| Formula | Symmetry | Case | Theory | Remark | Result |
|---|---|---|---|---|---|
| α-cristobalite SiO2(101) with 4.9 single silanols per nm² | - | O atom (in Cl3HfMgO; bonded to Hf and Mg) of the adsorbed product of the step Mg-O-H* + HfCl4 → Mg-O-HfCl3* + HCl (earlier: MgCp2 binds at O-H and loses Cp as CpH, then H2O replaces the grafted group's Cp with OH, releasing CpH), coverage 0.61 per nm² | r2SCAN ΔSCF on r2SCAN+rVV10 geometries | its lab check passed, but had no case like this; the product may have lower forms | binding energy Eb of the oxygen 1s level with respect to the vacuum level of the surface without adsorbates (calibrated to one measured line) 535.94 eV; O 1s core-level shift with respect to the substrate line -2.03 eV; ΔBE_initial(O 1s) vs. substrate peak -1.14 eV; O 1s core-level shift from the substrate line (final-state part only) -0.89 eV |
| short-circuited Ru(0001)/Hf0.5Zr0.5O2(111)/Ru(0001) capacitor with a polar Pca2_1 film | - | 6 cation planes thick, ordered alloy, hcp Ru strained to fit the film, abrupt single-domain model, polarization counted from cubic fluorite, with 1/4 O added for each outermost cation at its top interface, polarized toward the top interface, at the interface that the polarization points away from | r2SCAN+rVV10 | not checked against measurements | height of the first electrode layer above the film's outermost cations 2.89 Å; Δz_buckling (first electrode layer) 0.16 Å; QTAIM charge per unit area on the closer half of the electrode 1.34 e/nm²; average atoms-in-molecules (AIM) charge q(O) of the film's outermost oxygen -1.24 e; maximum height of the film's O atoms above its outermost cation plane 0.98 Å |
| isolated He⁰–Hg⁰ atom pair | - | most stable electronic state found, E = 0 for the dissociated atoms | scalar-relativistic LDA | not checked against measurements | interaction energy at a separation of 2.4 Å 0.145 eV; interaction energy at a separation of 2.6 Å 0.054 eV; interaction energy at a separation of 2.8 Å 0.010 eV; interaction energy at a separation of 3 Å -0.009 eV |
| a-In–Ga–Zn–O with cation ratio In:Ga:Zn = 2:1:1 | - | Zn atom (bonded to 4 O; 3.83 Å from the defect) at an O vacancy (charge 0; the missing O was bonded to 2 In and 1 Ga; nearest metals Ga at 1.6 Å, In at 1.7 Å, In at 2.2 Å, Zn at 3.8 Å and In at 3.9 Å) | HSE06 on r2SCAN geometries | such values missed their lab check; a learned potential made the glass | ⁶⁷Zn quadrupole coupling constant (C_Q) -17.1 MHz |
| clean Rh(111) surface | - | surface Rh atom (bonded to 9 Rh, and to Cl and Al of the adsorbate; 0.1 Å above the adsorbate-free surface's top heavy atom) beside intact adsorbed AlMeCl2, adsorbed at a surface density of 1.01 × 10¹⁴ per cm² | PBEsol ΔSCF on r2SCAN+rVV10 geometries | its lab check passed, but had no case like this | Rh 3d5/2 core-level binding energy (CLBE, Fermi-level reference, aligned to one measured peak) 306.98 eV; Rh 3d5/2 core-level shift with respect to the substrate line -0.24 eV |
| LaNi4Si | Cmmm | r²SCAN geometry, c < a < b setting | hybrid DFT (HSE06) | - | mean Fermi velocity vF 4.89 ×10⁵ m/s |
| SiHF_ads → SiH_ads + F_ads on silicon-terminated tetragonal MoSi2(112) | - | - | rev-vdW-DF2 | the surface itself rearranges | r(F···Si) of the scissile bond in the transition structure 1.75 Å; magnitude of the TS imaginary frequency with the slab atoms held fixed 70 cm-1; transition-state net Bader charge of the adsorbate -0.28 e; ZPE difference between transition state and initial state -0.02 eV |
| ion-pair production of H⁻ and the loosely bound complex [SnH2]⁺ from SnH3 by electron impact in the gas phase | - | - | r2SCAN-D4//ωB97X-D3(BJ) | not checked against measurements | thermodynamic threshold (T = 0 K) 9.29 eV |
| bare m-HfO2(001) surface | - | F atom (bonded to Hf of the surface; accepting an H bond from O) of reacted HF (split into F (on Hf) and H (on O)), adsorbed at a surface density of 0.95 × 10¹⁴ per cm² | r2SCAN+rVV10 | the surface is metastable, as it has a lower form; other products may be lower | F–Hf(surf) bond length 1.95 Å; H···acceptor distance of the hydrogen bond accepted from O 1.94 Å; z − z(top heavy atom of the adsorbate-free surface) 0.5 Å |
| tetragonal PbTiO3 | P4mm | Co substitutional on Pb | DFT (r2SCAN) | this charge state isn't settled | Q_Bader(Co), q = 0 1.31 e; Q_Bader(Co), q = -1 0.92 e |
| gaseous CoOCl⁺ | - | quartet, cation of: chlorooxocobalt | B2GP-PLYP-D3(BJ)//ωB97X-D3(BJ) | a ground state's spin is unsure; spin-contaminated; an electronic state is unsure | sextet–quartet electronic energy gap, E(sextet) − E(quartet) -0.60 eV |
| 180° domain boundary on (10-10) in wurtzite Al0.833Ca0.083Hf0.083N | - | zigzag inversion domain boundary (IDB*), single random configuration of 216 sites | r2SCAN on r2SCAN+rVV10 geometries | not checked against measurements | domain wall energy per unit area 183 mJ/m²; average domain wall migration barrier per unit area for a one-step advance of a flat wall 401 mJ/m² |
| gas-phase ion-pair formation e⁻ + TaEtCl2 → TaCl2⁻ + C2H5⁺ + e⁻ | - | - | B2GP-PLYP-D3(BJ)//ωB97X-D3(BJ) | not checked against measurements; a ground state's spin is unsure | thermodynamic threshold (T = 0 K) 9.41 eV |
| amorphous ZrSiO4 with one added Cu atom | - | average of the lowest-energy sites of the cells | HSE06 on r2SCAN geometries | not checked against measurements; a learned potential made the glass | trap level Et − Ev (2+/1+) 2.32 eV |
| Ta3Sn | Pm-3n | r2SCAN structure | HSE06 + Boltzmann transport with a constant mean free path | the same calculation in r2SCAN missed its lab check | ordinary low-field Hall coefficient RH at 295 K (negative for electrons) 3.92 ×10⁻¹⁰ m³/C |
| the aqueous cleavage of the Si-O bond of Si(OH)3-OB(OH)3⁻ (a cluster model of borosilicate glass) by OH⁻ | - | 3 further explicit waters, etchant at 1 mol/L, associative path | LC-ωPBE-D3(BJ)/SMD//B3LYP-D4 | this method missed its lab check; continuum solvation is poor at so high a charge | reactant-complex free energy at 25 °C, referenced to the free reactants 2.1 kJ mol⁻¹; ΔG‡(TS1) vs. separated reactants (Si–O formation, 25 °C) 69.6 kJ mol⁻¹; ΔG(INT) vs. separated reactants (adduct, 25 °C) 43.3 kJ mol⁻¹; ΔG(TS2, Si–O cleavage + H transfer) vs. separated reactants at 25 °C 57.2 kJ mol⁻¹; G(product complex) − G(separated reactants) at 25 °C 15.0 kJ mol⁻¹ |
| an adlayer of atomic Si on Si-terminated NbSi2(10-12) | - | 1.53 nm² cell | RPBE//rev-vdW-DF2 | not checked against measurements | average formation energy per adsorbate with respect to SiH4 and H2 gases, 0.7 adsorbates/nm² -0.14 eV; average formation energy per adsorbate with respect to SiH4 and H2 gases, 7.8 adsorbates/nm² -0.08 eV; average formation energy per adsorbate with respect to SiH4 and H2 gases, 9.8 adsorbates/nm² -0.02 eV; average formation energy per adsorbate with respect to SiH4 and H2 gases, 11.7 adsorbates/nm² 0.03 eV; average formation energy per adsorbate with respect to SiH4 and H2 gases, 13.7 adsorbates/nm² 0.06 eV |
| Si(100)-(2×1), with one H on each dimer atom | - | etch step (*Ge)2(*GeH)SiH + HCl(g) → (*Ge)(*GeH)SiHCl + *GeH (HCl breaking the Si-Ge back bond; Ge in place of three of the site's Si neighbours), 1.18 nm² cell | transition-state theory on RPBE//r2SCAN+rVV10 | r2SCAN+rVV10 missed its lab check on barriers; a lower path may exist; other bonds change too | log10 of the gas-surface reaction rate per open site in s⁻¹ at 1 Torr and 25 °C, gas phase as the initial state -25.8; log10 of the gas-surface reaction rate per open site in s⁻¹ at 1 Torr and 250 °C, gas phase as the initial state -13.5; log10 of the gas-surface reaction rate per open site in s⁻¹ at 1 Torr and 600 °C, gas phase as the initial state -6.9 |
| clean Ru(0001) surface | - | F atom (in F3W; bonded to W, and to Ru of the surface; one of 2 alike) of the adsorbed product of the step WF4* → WF3* + F* (earlier: WF6 dissociates at its bond to F, then the fragment gives F to the face), adsorbed at a surface density of 0.99 × 10¹⁴ per cm² | r2SCAN on r2SCAN+rVV10 geometries | the product may have lower forms | ground-state Bader charge of F -0.66 e; QTAIM charge of F in the presence of the core hole, including the hole's charge -0.03 e; Bader electron gain ΔN of the adsorbate in response to core ionization (overestimates the transferred charge) 0.70; initial-state ΔBE(F 1s) range across like atoms (max − min) 0.18 eV |
| single Cr atom on freestanding pristine monolayer GaS | - | most stable binding configuration | r2SCAN+rVV10 | - | perpendicular distance from the mid-plane of the sheet 0.00 Å; Bader charge of Cr 0.65 e; Hirshfeld atomic spin moment, Cr 3.24 Bohr magnetons; M_tot 4 Bohr magnetons; nearest-neighbour Cr–Ga distance 2.39 Å; nearest-neighbour Cr–S distance 2.41 Å |
| the gas-phase ion-pair formation e⁻ + IrF → Ir⁺ + F⁻ + e⁻ | - | - | r2SCAN-D4//ωB97X-D3(BJ) | not checked against measurements; includes a large, rough spin-orbit shift; a ground state's spin is unsure | thermodynamic threshold (T = 0 K) 9.87 eV |
| LuCd3 | Cmcm | r²SCAN geometry, c < a < b setting | DFT (PBEsol) | - | ballistic conductance per unit area across the (111) plane 0.530 ×10¹⁵ S/m² |
| amorphous WO3 with 4.1 OH per nm² (a model of tungsten's native oxide) | - | bis(ethylcyclopentadienyl)ruthenium adsorbed on a full inhibitor layer of butylphosphonic acid (bound by BuPO3H2 + OH* → PC4H10O3* + H2O; 1.4 per nm²), 1.46 nm² cell | rev-vdW-DF2//r2SCAN+rVV10 | not checked against measurements; its electronic state is in doubt; one patch of a glass that a learned potential made | adsorption energy for molecular (undissociated) adsorption, negative if favorable -0.86 eV |
| a-In–Ga–Zn–O with cation ratio In:Ga:Zn = 3:1:1 | - | In atom (bonded to 5 O at 2.03 to 2.31 Å), sample 1, generated by quenching, no defect introduced | r2SCAN with semicore states | such values missed their lab check, which had only other elements; a learned potential made the glass | ¹¹⁵In C_Q -245 MHz |
| TiPt8 | I4/mmm | averaged over orientations, single crystal with fully diffuse surfaces | r2SCAN + spin-orbit coupling + a Boltzmann size-effect model | not checked against measurements; its bulk resistivity comes from a calculation that missed its lab check | square-wire resistivity at 295 K and 5 nm linewidth 36.9 micro-ohm cm; square-wire resistivity at 295 K and 10 nm linewidth 27.5 micro-ohm cm; square-wire resistivity at 295 K and 20 nm linewidth 22.8 micro-ohm cm; square-wire resistivity at 295 K and 50 nm linewidth 20.2 micro-ohm cm |
| beta-SiC | - | B substitutional on C, 3C, q = +1, S = 1, ~C_3v | r2SCAN on HSE06 geometries | such values missed their lab check; the ground state is unsure; not corrected for spin contamination | spin-spin contribution to the zero-field splitting D 2763 MHz; magnitude of the zero-field splitting parameter E (spin-spin contribution only) 0.00 MHz |
| a-InZnO (In:Zn = 5:1) | - | O atom (bonded to 3 In and 1 Zn at 2.01 to 2.27 Å), sample 1, generated by quenching, no defect introduced | r2SCAN with semicore states | such values missed their lab check; a learned potential made the glass | ¹⁷O NMR quadrupolar coupling parameter C_Q -2.53 MHz |
| monoclinic-phase HfO2(010) capacitor with W(110) electrodes and 5.6 excess O atoms per nm² | - | added O atom (bonded to 5 W at 1.96 to 2.32 Å; 3.5 Å into the electrode from the electrode's outer plane) at interstitial O (3.5 Å into the electrode from the electrode's outer plane) in a stack | r2SCAN ΔSCF | atoms' shifts narrowly missed their lab check; one small model of the interface | O 1s core-electron binding energy (CEBE) from the Fermi level, with one-line calibration to experiment 532.22 eV |
| gas-phase DEA reaction RuHF2 + e⁻ → RuHF + F⁻ | - | - | PBE0-D3(BJ)//ωB97X-D3(BJ) | not checked against measurements; a ground state's spin is unsure | thermodynamic threshold (T = 0 K) 1.53 eV |
| gas-phase dissociative electron attachment e⁻ + SnMe(NH2) → SnMe⁻ + NH2 | - | - | CCSD(T)//ωB97X-D3(BJ) | not checked against measurements | thermodynamic threshold (T = 0 K) 2.33 eV |
| clean TiN(100) | - | inhibitor layer of 3-hexyne (bound by hexyne → C6H9* + ½ H2), in-plane cell area 1.78 nm², areal density of 0.6 molecules/nm² | r2SCAN+rVV10 | its electronic state is in doubt | vacuum level relative to the Fermi level, E_vac − EF 2.95 eV |
| TiN(001)/a-HfO2/TiN(001) stack | - | N atom (bonded to 6 Ti at 2.09 to 2.15 Å; 3.0 Å from the defect's centre; 2.1 Å into the electrode from the electrode's outer plane) at an N vacancy (4.2 Å into the electrode from the electrode's outer plane) in a stack | LAK ΔSCF on r2SCAN geometries | atoms' shifts narrowly missed their lab check; one small model of the interface; the stack has a lower, rebuilt form | defect-induced shift in the N 1s binding energy of the same atom 0.06 eV |